{"formula": "In-Ga-Zn oxide (amorphous, 1:3:6 metal atomic ratio)", "case": "O atom (bonded to 3 Zn; 3.14 Å from the defect) at an O vacancy (charge +2; the missing O was bonded to 1 Ga and 3 Zn; nearest metals Zn at 2.0 Å, Zn at 2.5 Å, Zn at 2.8 Å, Zn at 2.8 Å and Ga at 3.0 Å)", "xc": "HSE06 on r2SCAN geometries", "remark": "such values missed their lab check; a learned potential made the glass; includes a lasting rearrangement of the glass", "¹⁷O quadrupolar coupling constant C_Q [MHz]": 5.37}
{"formula": "In-Ga-Zn oxide (amorphous, 4:1:1 metal atomic ratio)", "case": "O atom (bonded to 2 In and 1 Ga at 1.88 to 2.13 Å), defect-free, quenched sample 5", "xc": "r2SCAN meta-GGA", "remark": "such values missed their lab check; a learned potential made the glass", "¹⁷O quadrupolar coupling constant C_Q [MHz]": 5.47, "EFG asymmetry parameter η": 0.49}
{"formula": "amorphous Ga-Zn oxide (Ga:Zn = 5:1)", "case": "O atom (bonded to 2 Ga and 1 Zn; 2.87 Å from the defect) at two interstitial H from a split H2 (charge 0; as one H on metal and a hydroxyl; the metals nearest to either H are Ga at 1.6 Å, Ga at 2.4 Å, Ga at 2.5 Å, Zn at 2.8 Å and Ga at 3.0 Å)", "xc": "HSE06 on r2SCAN geometries", "remark": "such values missed their lab check; a learned potential made the glass", "¹⁷O quadrupolar coupling constant C_Q [MHz]": 6.18}
{"formula": "amorphous Ga-Zn oxide (Ga:Zn = 1:2)", "case": "O atom (bonded to 1 Ga and 3 Zn at 1.85 to 2.31 Å), defect-free, quenched sample 3", "xc": "HSE06 on r2SCAN geometries", "remark": "such values missed their lab check; a learned potential made the glass", "¹⁷O quadrupolar coupling constant C_Q [MHz]": -3.78}
{"formula": "In-Ga-Zn oxide (amorphous, 2:3:1 metal atomic ratio)", "case": "O atom (bonded to 1 In and 2 Ga; 3.11 Å from the defect) at an O vacancy (charge +2; the missing O was bonded to 2 In, 1 Ga and 1 Zn; nearest metals In at 2.3 Å, In at 2.6 Å, Zn at 2.7 Å, Ga at 2.7 Å and In at 3.4 Å)", "xc": "HSE06 on r2SCAN geometries", "remark": "such values missed their lab check; a learned potential made the glass", "¹⁷O quadrupolar coupling constant C_Q [MHz]": 5.04}
{"formula": "Ga₂O₃ (amorphous)", "case": "O atom (bonded to 3 Ga; 3.54 Å from the defect) at an O vacancy holding two H (charge +2; as one H on metal and a hydroxyl; the missing O was bonded to 3 Ga; nearest metals Ga at 1.9 Å, Ga at 2.3 Å, Ga at 2.5 Å, Ga at 2.7 Å and Ga at 2.9 Å)", "xc": "HSE06 on r2SCAN geometries", "remark": "such values missed their lab check; a learned potential made the glass", "¹⁷O quadrupolar coupling constant C_Q [MHz]": 6.95}
{"formula": "amorphous ternary oxide containing indium and gallium in a mole ratio of 2 to 1", "case": "O atom (bonded to 2 In and 1 Ga; 3.32 Å from the defect) at interstitial H (charge -1; as H on metal; nearest metals In at 1.8 Å, In at 2.3 Å, Ga at 2.5 Å, In at 3.2 Å and Ga at 3.5 Å)", "xc": "r2SCAN meta-GGA", "remark": "such values missed their lab check; a learned potential made the glass; usually not the lowest form at this charge", "¹⁷O quadrupolar coupling constant C_Q [MHz]": 5.53, "EFG asymmetry parameter η": 0.19}
{"formula": "In-Ga-Zn oxide (amorphous, 3:2:1 metal atomic ratio)", "case": "O atom (bonded to 1 In, 1 Ga and 1 Zn at 1.89 to 2.09 Å), defect-free, quenched sample 5", "xc": "r2SCAN meta-GGA", "remark": "such values missed their lab check; a learned potential made the glass", "¹⁷O quadrupolar coupling constant C_Q [MHz]": 5.42, "EFG asymmetry parameter η": 0.48}
{"formula": "amorphous ternary oxide containing indium and zinc in a mole ratio of 2 to 1", "case": "O atom (bonded to 2 In and 1 Zn; 2.72 Å from the defect) at interstitial H (charge -1; as H on metal; nearest metals In at 1.8 Å, In at 2.0 Å, Zn at 2.9 Å, Zn at 3.1 Å and In at 3.4 Å)", "xc": "LAK on r2SCAN geometries", "remark": "such values missed their lab check; a learned potential made the glass; usually not the lowest form at this charge", "¹⁷O quadrupolar coupling constant C_Q [MHz]": 5.81}
{"formula": "amorphous ternary oxide containing indium and zinc in a mole ratio of 1 to 5", "case": "O atom (bonded to 4 Zn; 2.23 Å from the defect) at an O vacancy holding one H (charge +1; as H on metal; the missing O was bonded to 4 Zn; nearest metals Zn at 1.9 Å, Zn at 2.0 Å, Zn at 2.1 Å, Zn at 3.1 Å and Zn at 3.1 Å)", "xc": "HSE06 on r2SCAN geometries", "remark": "such values missed their lab check; a learned potential made the glass", "¹⁷O quadrupolar coupling constant C_Q [MHz]": -2.03}
{"formula": "In-Ga-Zn oxide (amorphous, 1:4:1 metal atomic ratio)", "case": "O atom (bonded to 1 In and 2 Ga at 1.89 to 2.10 Å), defect-free, quenched sample 4", "xc": "r2SCAN meta-GGA", "remark": "such values missed their lab check; a learned potential made the glass", "¹⁷O quadrupolar coupling constant C_Q [MHz]": 4.30, "EFG asymmetry parameter η": 0.66}
{"formula": "amorphous ternary oxide containing indium and zinc in a mole ratio of 1 to 1", "case": "O atom (neighbours Zn at 1.90 Å (which has 4 O), Zn at 1.96 Å (3 O), In at 2.05 Å (6 O), Zn at 2.29 Å (4 O); 2.52 Å from the defect) at an O vacancy with one H 2.3 Å away (charge -1; as H on metal; the missing O was bonded to 1 In and 3 Zn; the metals nearest to the vacant site are In at 1.9 Å, Zn at 2.0 Å, Zn at 2.2 Å, Zn at 2.2 Å and In at 3.0 Å)", "xc": "HSE06 on r2SCAN geometries", "remark": "such values missed their lab check; a learned potential made the glass; it may ionize in a larger cell; metals trap two of the electrons, and in HSE06 such forms are almost never as stable as charge +1", "¹⁷O quadrupolar coupling constant C_Q [MHz]": 2.00, "EFG asymmetry parameter η": 0.76}